* B2PSb [P-4m2]: PBEsol on HSE06 bands+SOC (remark: doubtful) electron mobility (directional average, 300 K) 559.2 cm2/V·s, basal-plane component of the electron mobility tensor at 300 K 742.1 cm2/V·s, μe along c at 300 K 193.4 cm2/V·s, 300 K hole mobility μp, avg. over crystal directions 4372 cm2/V·s, μh (⊥ c, 300 K) 4071 cm2/V·s, c-axis hole mobility at 300 K 4974 cm2/V·s